* Ba8Sr7Bi8CdIn8O48 (P1), (2-10) surface: r2SCAN E_surf 1.14 J/m^2
* monoclinic Ga₄Al₂O₉ (C2/m): HSE06 calculated smallest valence-to-conduction band separation at the same k-point 4.79 eV
* trigonal Ge₂As₂Te₅ (P-3m1): r2SCAN+rVV10 (remark: with spin-orbit coupling) energy above the lowest-energy combination of other phases 34 meV/atom
* orthorhombic BaNiO₂ (Cmcm), N in an interstitial position (Nᵢ): r2SCAN+U binding energy of an extra nitrogen atom to the host lattice -2.42 eV, ΔV on adding one N atom 15.0 Å^3, ΔM_tot of the cell on adding one N atom 1 μ_B
* rhombohedral BaPb(BO₃)₂ (R-3), face: (1 0 4), atoms: as cut: a search for surface states (r2SCAN) calculated portion of the bandgap spanned by surface states 1.95 eV, calculated energy by which filled surface states extend into the bandgap 1.09 eV, calculated in-gap extent of unoccupied surface states below the bulk CBM 0.86 eV
* orthorhombic Th₂Ir₅B₄ (Fmmm), (010) surface plane: RPBE RPBE E_ads(N₂, molecular) -0.87 eV
* orthorhombic Li₂SrRh (Pmmn), (101) surface plane: RPA, on RPBE's structures CO adsorption energy (RPA) -1.94 eV
* CuAlTeS (Cc), (11-1) surface: r2SCAN+rVV10 E_surf 0.61 J/m^2